the aqueous oxidation of the Ge-Ge bond of GeH(GeH3)(OH)-GeH3 (a cluster model of germanium) by peracetic acid with HF, 3 further explicit waters, etchant at 1 mol/L, its parts already together, multistep oxidation / ωB97M-V/C-PCM//B3LYP-D4 (remark: this method missed its lab check; the vibrations don't confirm a saddle) / relative Gibbs energy of TS1 (Ge-O bond forming and H transfer, 25 °C, separated reactants taken as zero) 58.5 kJ mol⁻¹
aqueous cleavage of the Si-O bond of Si(OSi(OH)3)(OH)2-OSi(OH)3 (a cluster model of SiO2) by water (helped by H3PO4), 3 additional explicit water molecules, 1 M etchant, associative mechanism / PBE0-D3(BJ)/SMD//B3LYP-D4 (remark: this method missed its lab check; in ωB97M-V/SMD it lies below a neighboring minimum, so is no barrier from that side) / relative Gibbs energy of TS1 (Si-O formation, 25 °C, separated reactants taken as zero) 51.3 kJ mol⁻¹